[DFT-r2SCAN] CaSc₄Pd₅ in P4/mmm: bulk modulus = 100 GPa
[DFT-r2SCAN] CaMgCu₂P₂ in P3̄m1: bulk modulus = 85 GPa
[DFT-r2SCAN] Sc₂Rh₅P₂ in P4/mmm: bulk modulus = 189 GPa
[DFT-r2SCAN] SrMg₂Zn₆ in Immm: bulk modulus = 41 GPa
[DFT-r2SCAN] NdOBr in P4/nmm: bulk modulus = 30 GPa
[r2SCAN+U] MgNb2V2O8 in C2: bulk modulus = 95 GPa
[DFT-r2SCAN] YGa₂ in P6/mmm: bulk modulus = 82 GPa
[DFT-r2SCAN] CaPtIn in Pnma: bulk modulus = 82 GPa
[DFT-r2SCAN] CsMo₆Se₇ in R3̄: bulk modulus = 34 GPa
[DFT-r2SCAN] ZrNiPdZn in F4̄3m: bulk modulus = 157 GPa
[r2SCAN+rVV10] La₆SbAs₂S₃ in C2/m: bulk modulus = 75 GPa
[r2SCAN+rVV10] Al₇Se₁₀ in R32: bulk modulus = 28 GPa